| crystal | case | theory | remark | result |
|---|---|---|---|---|
| O vacancy occupied by two H in amorphous In-Ga-Zn oxide with In:Ga:Zn = 1:1:2 | averaged over sites | HSE06 + transition-state theory with r2SCAN prefactors | a learned potential made the glass; not checked against measurements; in r2SCAN it would probably ionise first at some sites | log₁₀ Γ (Γ in s⁻¹), minimum-barrier H hop between metal sites, charge 0, T = 100 °C 1.3; log₁₀ Γ (Γ in s⁻¹), minimum-barrier H hop between metal sites, charge 0, T = 250 °C 4.7; log₁₀ Γ (Γ in s⁻¹), minimum-barrier H hop between metal sites, charge 0, T = 400 °C 6.6 |
| an O vacancy holding one H in amorphous In-Ga oxide (In:Ga = 1:5) | mean over sites | HISS + transition-state theory with r2SCAN prefactors | a learned potential made the glass; not checked against measurements | log10 of the rate in Hz at 100 °C for the lowest-barrier hop that takes H off a metal and into a hydroxyl, charge +1 -6.8; log10 of the rate in Hz at 250 °C for the lowest-barrier hop that takes H off a metal and into a hydroxyl, charge +1 -1.1; log10 of the rate in Hz at 400 °C for the lowest-barrier hop that takes H off a metal and into a hydroxyl, charge +1 2.1 |
| interstitially incorporated H2 molecule in amorphous-phase In2O3 | mean over sites next to voids | r2SCAN + transition-state theory | a learned potential made the glass; not checked against measurements | log₁₀(k/s⁻¹), H2 to M–H + hydroxyl via the lowest barrier, charge state 0, 100 °C 8.2; log₁₀(k/s⁻¹), H2 to M–H + hydroxyl via the lowest barrier, charge state 0, 250 °C 9.3; log₁₀(k/s⁻¹), H2 to M–H + hydroxyl via the lowest barrier, charge state 0, 400 °C 9.9 |
| interstitial H2 molecule in amorphous In-Ga-Zn oxide (In:Ga:Zn = 10:1:1) | mean over sites next to voids | HSE06 (relaxed in HSE06) + transition-state theory with r2SCAN prefactors | a learned potential made the glass; not checked against measurements | log₁₀(k/s⁻¹), H2 to M–H + hydroxyl via the lowest barrier, charge state 0, 100 °C 7.2; log₁₀(k/s⁻¹), H2 to M–H + hydroxyl via the lowest barrier, charge state 0, 250 °C 8.6; log₁₀(k/s⁻¹), H2 to M–H + hydroxyl via the lowest barrier, charge state 0, 400 °C 9.3 |
| H interstitial in amorphous Ga-Zn-O (Ga:Zn = 1:5) | averaged over sites | DD-PBE0 + transition-state theory with r2SCAN prefactors | a learned potential made the glass; not checked against measurements | log10 of the intersite proton jump rate in Hz at 100 °C, lowest-barrier hop between O sites, charge state +1 3.4; log10 of the intersite proton jump rate in Hz at 250 °C, lowest-barrier hop between O sites, charge state +1 6.1; log10 of the intersite proton jump rate in Hz at 400 °C, lowest-barrier hop between O sites, charge state +1 7.6 |
| amorphous Ga-Zn-O (Ga:Zn = 1:2) containing one interstitial H2 molecule | mean over sites next to voids | HISS + transition-state theory with r2SCAN prefactors | a learned potential made the glass; not checked against measurements | log10 k for the minimum-barrier hop of H2 to a new site (k in s⁻¹), q = 0, at 100 °C 0.3; log10 k for the minimum-barrier hop of H2 to a new site (k in s⁻¹), q = 0, at 250 °C 3.7; log10 k for the minimum-barrier hop of H2 to a new site (k in s⁻¹), q = 0, at 400 °C 5.5 |
| H interstitial in amorphous In-Zn-O (In:Zn = 5:1) | averaged over sites | HISS + transition-state theory with r2SCAN prefactors | a learned potential made the glass; not checked against measurements; in r2SCAN it would probably ionise first at most sites; a larger cell would probably lower r2SCAN's barrier at some sites | log₁₀ Γ (Γ in s⁻¹), minimum-barrier H hop between metal sites, charge -1, T = 100 °C 1.0; log₁₀ Γ (Γ in s⁻¹), minimum-barrier H hop between metal sites, charge -1, T = 250 °C 4.5; log₁₀ Γ (Γ in s⁻¹), minimum-barrier H hop between metal sites, charge -1, T = 400 °C 6.4 |
| O vacancy occupied by two H in amorphous In-Ga-Zn oxide with In:Ga:Zn = 1:3:6 | averaged over sites | HISS + transition-state theory with r2SCAN prefactors | a learned potential made the glass; not checked against measurements | log₁₀ Γ (Γ in s⁻¹), minimum-barrier H hop between metal sites, charge 0, T = 100 °C 1.7; log₁₀ Γ (Γ in s⁻¹), minimum-barrier H hop between metal sites, charge 0, T = 250 °C 4.9; log₁₀ Γ (Γ in s⁻¹), minimum-barrier H hop between metal sites, charge 0, T = 400 °C 6.8 |
| oxygen vacancy containing a single hydrogen atom, low-density amorphous InGaZnO4, 5.24 g/cc | averaged over sites | HSE06 + transition-state theory with r2SCAN prefactors | a learned potential made the glass; not checked against measurements | log₁₀ Γ (Γ in s⁻¹), minimum-barrier H hop between metal sites, charge +1, T = 100 °C -4.2; log₁₀ Γ (Γ in s⁻¹), minimum-barrier H hop between metal sites, charge +1, T = 250 °C 0.8; log₁₀ Γ (Γ in s⁻¹), minimum-barrier H hop between metal sites, charge +1, T = 400 °C 3.6 |
| H interstitial in amorphous Ga-Zn-O (Ga:Zn = 2:1) | averaged over sites | HSE06 (relaxed in HSE06) + transition-state theory with r2SCAN prefactors | a learned potential made the glass; not checked against measurements | log10 of the rate in Hz at 100 °C for the lowest-barrier hop that takes H off a metal and into a hydroxyl, charge -1 -7.2; log10 of the rate in Hz at 250 °C for the lowest-barrier hop that takes H off a metal and into a hydroxyl, charge -1 -1.4; log10 of the rate in Hz at 400 °C for the lowest-barrier hop that takes H off a metal and into a hydroxyl, charge -1 1.9 |
| H at an interstitial site in amorphous In-Ga-Zn oxide (In:Ga:Zn = 2:3:1 at. ratio) | averaged over sites | r2SCAN + transition-state theory | a learned potential made the glass; not checked against measurements; in r2SCAN it would probably ionise first at some sites | log₁₀ Γ (Γ in s⁻¹), minimum-barrier H hop between metal sites, charge -1, T = 100 °C 0.9; log₁₀ Γ (Γ in s⁻¹), minimum-barrier H hop between metal sites, charge -1, T = 250 °C 4.5; log₁₀ Γ (Γ in s⁻¹), minimum-barrier H hop between metal sites, charge -1, T = 400 °C 6.4 |
| an O vacancy holding two H in amorphous Ga-Zn oxide (Ga:Zn = 5:1) | mean over sites | HISS + transition-state theory with r2SCAN prefactors | a learned potential made the glass; not checked against measurements | log₁₀ Γ (Γ in s⁻¹), minimum-barrier H hop between metal sites, charge 0, T = 100 °C 0.3; log₁₀ Γ (Γ in s⁻¹), minimum-barrier H hop between metal sites, charge 0, T = 250 °C 3.9; log₁₀ Γ (Γ in s⁻¹), minimum-barrier H hop between metal sites, charge 0, T = 400 °C 5.9 |